Crystal & Symmetry & Functional & Result \\
\hline
Ba6In2NF & Fm-3m & r²SCAN+rVV10 & barium 5p occupation number per atom 6.0; centroid of the occupied Ba 5p PDOS (E_F = 0) -14.05 eV; indium 5s occupation number per atom 1.6; centroid of the occupied In 5s PDOS (E_F = 0) -4.71 eV; indium 5p occupation number per atom 3.3; centroid of the occupied In 5p PDOS (E_F = 0) -0.61 eV \\
C6H14ClNO5 & P21 & r²SCAN+rVV10 & nitrogen 2p occupation number per atom 4.0; occupied N 2p band center relative to the valence band maximum -7.06 eV; chlorine 3p occupation number per atom 5.7; occupied Cl 3p band center relative to the valence band maximum -0.84 eV \\
Ta₄Pt₅Sn₅ & I4̄ & DFT (r2SCAN) & tantalum 5d occupation number per atom 3.9; occupied Ta 5d band center relative to the valence band maximum -2.49 eV; platinum 5d occupation number per atom 8.8; occupied Pt 5d band center relative to the valence band maximum -4.23 eV; tin 5s occupation number per atom 1.4; occupied Sn 5s band center relative to the valence band maximum -7.56 eV \\
CsScP2SeS6 & C2 & r²SCAN+rVV10 & cesium 5p occupation number per atom 6.0; occupied Cs 5p band center relative to the valence band maximum -7.26 eV; scandium 3d occupation number per atom 1.6; phosphorus 3p occupation number per atom 2.8; selenium 4p occupation number per atom 4.3; occupied Se 4p band center relative to the valence band maximum -2.35 eV \\
Bi₂PdZrO₆ & C2 & DFT (r2SCAN) & bismuth 6s occupation number per atom 1.8; occupied Bi 6s band center relative to the valence band maximum -8.95 eV; bismuth 6p occupation number per atom 1.3; occupied Bi 6p band center relative to the valence band maximum -4.37 eV; palladium 4d occupation number per atom 8.5; occupied Pd 4d band center relative to the valence band maximum -2.17 eV \\
Rb₂LiPdBr₆ & R3̄m & r²SCAN+rVV10 & rubidium 4p occupation number per atom 6.0; centroid of the occupied Rb 4p PDOS (E_F = 0) -10.34 eV; palladium 4d occupation number per atom 8.7; centroid of the occupied Pd 4d PDOS (E_F = 0) -3.59 eV; bromine 4p occupation number per atom 5.5; centroid of the occupied Br 4p PDOS (E_F = 0) -2.56 eV \\
GdFe₄Al₈ & I4/mmm & DFT (r2SCAN) & aluminum 3p occupation number per atom 2.3; centroid of the occupied Al 3p PDOS (E_F = 0) -3.78 eV \\
Y₂Ni & C2/m & DFT (r2SCAN) & yttrium 4d occupation number per atom 2.1; centroid of the occupied Y 4d PDOS (E_F = 0) -1.52 eV; nickel 3d occupation number per atom 8.9; centroid of the occupied Ni 3d PDOS (E_F = 0) -1.97 eV \\
Sr₃Mg₂In₉ & Immm & DFT (r2SCAN) & indium 5s occupation number per atom 1.2; centroid of the occupied In 5s PDOS (E_F = 0) -5.79 eV; indium 5p occupation number per atom 2.5; centroid of the occupied In 5p PDOS (E_F = 0) -2.73 eV \\
Au6ZnSn & C2/m & DFT (r2SCAN) & gold 5d occupation number per atom 9.7; centroid of the occupied Au 5d PDOS (E_F = 0) -4.48 eV; zinc 3d occupation number per atom 10; centroid of the occupied Zn 3d PDOS (E_F = 0) -7.57 eV; tin 5s occupation number per atom 1.7; centroid of the occupied Sn 5s PDOS (E_F = 0) -7.15 eV \\
Hf2ON2 & P1 & DFT (r2SCAN) & hafnium 5d occupation number per atom 1.9; occupied Hf 5d band center relative to the valence band maximum -3.45 eV; oxygen 2p occupation number per atom 5.0; occupied O 2p band center relative to the valence band maximum -4.24 eV; nitrogen 2p occupation number per atom 4.2; occupied N 2p band center relative to the valence band maximum -2.30 eV \\
Li₂Ba₂BiP & P6̄m2 & r²SCAN+rVV10 & barium 5p occupation number per atom 6.0; occupied Ba 5p band center relative to the valence band maximum -13.52 eV; bismuth 6s occupation number per atom 1.8; occupied Bi 6s band center relative to the valence band maximum -9.80 eV; bismuth 6p occupation number per atom 4.9; occupied Bi 6p band center relative to the valence band maximum -1.26 eV \\
Ti₄GaSbN₂ & P6̄m2 & DFT (r2SCAN) & antimony 5s occupation number per atom 1.6; centroid of the occupied Sb 5s PDOS (E_F = 0) -10.49 eV; antimony 5p occupation number per atom 3.4; centroid of the occupied Sb 5p PDOS (E_F = 0) -4.32 eV; nitrogen 2p occupation number per atom 4.1; centroid of the occupied N 2p PDOS (E_F = 0) -5.60 eV \\
Au2ZnIn & Pmmn & DFT (r2SCAN) & indium 5p occupation number per atom 2.3; centroid of the occupied In 5p PDOS (E_F = 0) -3.57 eV \\
SrSn₂Cl₆·5H₂O & C2/c & r²SCAN+rVV10 & hydrogen 1s occupation number per atom 0.4; occupied H 1s band center relative to the valence band maximum -7.38 eV; chlorine 3p occupation number per atom 5.5; occupied Cl 3p band center relative to the valence band maximum -2.02 eV \\
YIrGa3 & P21/m & DFT (r2SCAN) & yttrium 4d occupation number per atom 2.1; centroid of the occupied Y 4d PDOS (E_F = 0) -2.43 eV; iridium 5d occupation number per atom 8.1; centroid of the occupied Ir 5d PDOS (E_F = 0) -2.95 eV; gallium 4s occupation number per atom 1.1; centroid of the occupied Ga 4s PDOS (E_F = 0) -6.72 eV \\
alpha-Rb2Te & Pnma & r²SCAN+rVV10 & rubidium 4p occupation number per atom 6.0; occupied Rb 4p band center relative to the valence band maximum -11.05 eV; tellurium 5s occupation number per atom 1.8; occupied Te 5s band center relative to the valence band maximum -8.72 eV; tellurium 5p occupation number per atom 5.4; occupied Te 5p band center relative to the valence band maximum -0.37 eV \\
Ba2ZnSc(BO3)3 & P-1 & DFT (r2SCAN) & barium 5p occupation number per atom 5.9; occupied Ba 5p band center relative to the valence band maximum -10.40 eV; zinc 3d occupation number per atom 9.9; occupied Zn 3d band center relative to the valence band maximum -4.20 eV; scandium 3d occupation number per atom 1.2; occupied Sc 3d band center relative to the valence band maximum -3.08 eV \\
MnSb₂Se₄ & C2/m & r²SCAN+rVV10 & manganese 3d occupation number per atom 5.3; occupied Mn 3d band center relative to the valence band maximum -3.09 eV; antimony 5s occupation number per atom 1.9; occupied Sb 5s band center relative to the valence band maximum -8.72 eV; antimony 5p occupation number per atom 2.5; selenium 4p occupation number per atom 4.6 \\
C₈H₉NO₂ & P2₁/c & r²SCAN+rVV10 & nitrogen 2p occupation number per atom 3.2; occupied N 2p band center relative to the valence band maximum -4.91 eV \\
Zr₃Ni₄Ge₂ & P6̄2m & DFT (r2SCAN) & zirconium 4d occupation number per atom 3.1; centroid of the occupied Zr 4d PDOS (E_F = 0) -2.51 eV; nickel 3d occupation number per atom 8.8; centroid of the occupied Ni 3d PDOS (E_F = 0) -2.16 eV; germanium 4s occupation number per atom 1.3; centroid of the occupied Ge 4s PDOS (E_F = 0) -9.31 eV \\
Nd₃UO₆Cl₃ & P6₃/m & DFT (r2SCAN) & neodymium 5d occupation number per atom 1.2; occupied Nd 5d band center relative to the valence band maximum -3.19 eV; uranium 6d occupation number per atom 1.7; occupied U 6d band center relative to the valence band maximum -3.96 eV; uranium 5f occupation number per atom 2.4; occupied U 5f band center relative to the valence band maximum -2.42 eV \\
CeSe₂Cl₂ & C2/m & r²SCAN+rVV10 & cerium 5d occupation number per atom 2.0; cerium 4f occupation number per atom 1.0; occupied Ce 4f band center relative to the valence band maximum -1.20 eV; selenium 4p occupation number per atom 4.1; occupied Se 4p band center relative to the valence band maximum -2.49 eV; chlorine 3p occupation number per atom 5.3 \\
AgGe₂Te₄ & P4̄2m & r²SCAN+rVV10 & silver 4d occupation number per atom 9.8; centroid of the occupied Ag 4d PDOS (E_F = 0) -4.65 eV; germanium 4s occupation number per atom 1.6; centroid of the occupied Ge 4s PDOS (E_F = 0) -9.29 eV; germanium 4p occupation number per atom 2.4; tellurium 5s occupation number per atom 1.8 \\